CdTe [F-43m], slip by 1/6[11-2] on (111), in the glide set, under 2% compressive biaxial strain in the plane by DFT-r2SCAN (remark: not checked against measurements) => unstable stacking-fault energy, relaxed only along the normal 539 mJ/m², fraction of the full slip at which the generalized stacking fault energy peaks, relaxed only along the normal 0.5, theoretical shear strength from the maximum slope of the γ-surface slip path, with relaxation only perpendicular to the slip plane 6.93 GPa, generalised stacking fault energy at complete slip, with relaxation restricted to the normal direction 9.2 mJ/m²
InP [F-43m], slip by 1/2[1-10] on (111), in the shuffle set, with 2×10²⁰ free holes per cm³ by HSE06 on r2SCAN geometries (remark: not checked against measurements) => γ_usf, relaxed parallel as well as perpendicular to the slip plane 953 mJ/m²